Simulation summary

| Compound | Space group | Method | Formation enthalpy [eV/atom] | measured |
|---|---|---|---|---|
| tetragonal CoRuSi3 | P-4c2, tetragonal | r²SCAN | -0.33 | - |
| orthorhombic Ga (elemental gallium) | Cmmm, orthorhombic | r²SCAN | 0.13 | - |
| hexagonal Zr3Nb2Os3 | P6_3/mcm, hexagonal | PBEsol | -0.33 | - |
| Rb8Ge4Sb4O3S13I4 | P1 | r²SCAN+rVV10 | -0.98 | - |
| orthorhombic SiSe (silicon monoselenide) | Cmcm, orthorhombic | rev-vdW-DF2 | 0.03 | - |
| rhombohedral TlMg2SbO6 | R3, rhombohedral | r²SCAN+rVV10 | -2.03 | - |
| tetragonal LiAg4 | I4/mmm, tetragonal | r²SCAN | -0.06 | - |
| rhombohedral Sr6Ca2YO9 | R-3, rhombohedral | r²SCAN+rVV10 | -3.09 | - |
| TaCu3Po4 | P3m1 | r²SCAN | 0.21 | - |
| cubic LaRhSi | P2_13, cubic | r²SCAN | -1.05 | - |
| tetragonal Ba3SrNiO5 | P4/nmm, tetragonal | r²SCAN+U | -2.51 | - |
| Ca2PbGe2SiO9 | P-1 | r²SCAN | -2.48 | - |
| hexagonal SrAs | P-62m, hexagonal | r²SCAN+rVV10 | -1.30 | - |
| hexagonal La3Bi2Te3 | P6_3/mcm, hexagonal | r²SCAN+rVV10 | -1.41 | - |
| orthorhombic Ge2N2Te | Cmc2_1, orthorhombic | r²SCAN | 0.00 | - |
| tetragonal ordered Ge0.25Si0.75S2 | P-4, tetragonal | r²SCAN+rVV10 | -0.66 | - |
| orthorhombic LiSr2Al(CN2)4 | Pbcn, orthorhombic | r²SCANh | -0.78 | - |
| rhombohedral Bi2Ir2Te3 | R-3m, rhombohedral | r²SCAN+D4 | 0.01 | - |
| cubic Co7As | Fm-3m, cubic | r²SCAN | 0.09 | - |
| trigonal Sn2Sb2Te2S3 | P-3m1, trigonal | HSE06+D3 | -0.29 | - |
| cubic PaCoPb | F-43m, cubic | r²SCAN | -0.17 | - |
| trigonal NaTlBi2 | P-3m1, trigonal | r²SCAN+rVV10 | -0.09 | - |
| chalcopyrite BeSnAs2 | I-42d, tetragonal | r²SCAN | -0.25 | - |
| monoclinic NaNbO3 (sodium metaniobate) | Pc, monoclinic | r²SCAN | -2.74 | NaNbO3 (rhombic, Pbcm): formation enthalpy = -1325 kJ/mol (298 K) |